r2SCAN run on TiSi2 [Cmcm], interstitial Ar, under 1 bar of Ar, if no compound forms (remark: not checked against measurements; the lowest interstitial has a host atom off its site, which may take a high barrier to reach; the small cell strains the interstitial, raising its energy) finished: base-10 logarithm of the solid solubility of argon at 100 °C in atoms per matrix atom = -153.2, base-10 logarithm of the solid solubility of argon at 400 °C in atoms per matrix atom = -88.0, base-10 logarithm of the solid solubility of argon at 800 °C in atoms per matrix atom = -57.8
RPBE//r2SCAN+rVV10 run on originally adsorbate-free Si(111) in the (2×2) adatom/rest-atom reconstruction, with 10.4 F nm⁻² added by adsorption, in-plane supercell area: 1.53 nm2 (remark: a rebuilt layer, which a real surface needn't reach; r2SCAN+rVV10 missed its lab check on level shifts) finished: change in the vacuum level from the unmodified surface, with potentials aligned deep in the slab = 1.48 eV
r2SCAN on HSE06 geometries run on wurtzite AlN [P6_3mc, #186], B_Al–C_N complex, charge 0, spin 1/2, about C1 symmetry, nucleus: N with 4 Al at 1.87 to 1.90 Å, 3.04 Å from the atom with the most spin (remark: in a test radical the isotropic part was over 25% off the all-electron value) finished: ¹⁴N isotropic hyperfine coupling constant = 7.79 MHz, ¹⁴N dipolar HFCC A_dip (A∥ = A_iso + 2A_dip) = 2.92 MHz
ωB97X-D3(BJ) run on transition state of the gas-phase addition Mo((CH3)3CN)2Cl2 + H2O → Mo((CH3)3CNH)((CH3)3CN)(OH)Cl2, singlet pathway finished: d(H–O) of the breaking bond = 1.31 Å, MBO(H–O) for the breaking bond = 0.41, r(Mo–O) for the bond being formed = 2.20 Å, forming-bond Mo-O Mayer BO = 0.56, r(H–N) for the bond being formed = 1.22 Å, forming-bond H-N Mayer BO = 0.47
HSE06 on r2SCAN geometries run on indium gallium oxide (amorphous, 2 In per 1 Ga), O atom (bonded to 3 In and 1 Ga; 2.92 Å from the defect) at an O vacancy (charge 0; the missing O was bonded to 1 In and 2 Ga; nearest metals Ga at 1.7 Å, Ga at 2.0 Å, In at 2.4 Å, In at 2.9 Å and Ga at 3.7 Å) (remark: such values missed their lab check; a learned potential made the glass; it may ionize in a larger cell) finished: C_Q(¹⁷O) = 3.40 MHz
HSE06 on r2SCAN+rVV10 geometries run on Pca2₁ HfO2 with 6.25% Y on cation sites, compensated by vacancies on 1.56% of O sites, (001) film with εxx = εyy = -3% in the film plane, one Hf30Y2O63 SQS supercell, all polar units switched together via the tetragonal phase finished: computed band gap Eg (at the transition state) = 5.29 eV
PBEsol with a finer k-mesh on r2SCAN+rVV10 geometries run on a shorted capacitor of polar (Pca21) Hf0.5Zr0.5O2 (001) between Ti-ended TiN(111) electrodes, 8 cation planes thick, ordered alloy, rock-salt TiN strained to fit the film, abrupt single-domain model, polarization counted from cubic fluorite, with 1 O removed for each outermost cation at its top interface, at the bottom electrode (remark: the same calculation in r2SCAN+rVV10 missed its lab check; a band edge is near the Fermi level in r2SCAN+rVV10, so carriers may spill into the film; electrons in the film probably pin an interface's barrier; includes any change in the interface's bonding) finished: n-type Schottky barrier for P away from the electrode relative to P toward it = 0.35 eV
HSE06 run on an O vacancy near the interface of monoclinic ZrO2(001) on amorphous SiO2, 0.6 Å into the amorphous SiO2 from interface 2, at a site bonded to 1 Si + 1 Zr (remark: one site in one model) finished: net magnetic moment (spin only) in charge state 0 = 0.00 μB, d_min(Si-Zr) across the vacancy, q = 0 = 3.13 Å